Simulation summary

| crystal | space group | functional | calculated lowest direct band-gap energy E_dir [eV] |
|---|---|---|---|
| antiperovskite Sr3SnO | Pm-3m | HSE12 | 0.385 |